Computed values

* low-density a-InGaZnO4 (ρ = 5.53 g/cm³), In atom (bonded to 6 O; 3.18 Å from the defect) at an O vacancy holding two H (charge 0; as two H on metals; the missing O was bonded to 2 In and 1 Zn; nearest metals In at 2.0 Å, Zn at 2.1 Å, In at 2.1 Å, Zn at 3.6 Å and Zn at 3.6 Å): r2SCAN meta-GGA (remark: such values missed their lab check, which had only other elements; a learned potential made the glass) ¹¹⁵In quadrupolar coupling constant C_Q -161 MHz, asymmetry parameter η of the electric field gradient tensor 0.60